Computed values

| Compound | Space group | Case | Theory | Remark | Result |
|---|---|---|---|---|---|
| LiTa3O8 | P21/c | - | PBEsol | - | θ_D^el 418.0 K |
| CaSn2Te3 (10-10) surface | P-3m1, no. 164 | t_film = 3.9 Å | PBEsol | - | valence band maximum below the vacuum level 4.7 eV |
| La4AsTe3 | I4/mmm | Cl substituting for Te (site 1 of 2), 16.7% Cl | PBEsol+D3(BJ) | - | density of electronic states g(E) within roughly 0.4 eV on either side of the Fermi level 0.630 states/eV per atom |
| Zn3HgSSeTe2 | Fmm2, no. 42 | - | HSE06 | - | computed energy gap 1.3 eV |
| W2Ag2CuAl3 | P4mm | Ti substituting for W (next to 4 Ag, 4 Al and 4 Cu), 1 in 8 | GAM | - | density of electronic states g(E) within roughly 0.4 eV on either side of the Fermi level 0.658 states/eV per atom |
| RuO3 | P6322 | (11-20) surface, 4.7 Å film | HSE06 | - | valence band maximum below the vacuum level 6.8 eV |
| Hf3Au2CuAl3 | P-62m, no. 189 | - | PET-MAD-S 1.6 (machine-learned potential) | without LO-TO splitting | ω_max(Γ) 327 cm^-1 |
| CuAsSe (100) surface | Pnma, no. 62 | t_film = 11.6 Å | PET-OMAD-S (machine-learned potential) | - | surface formation energy 0.4 J m-2 |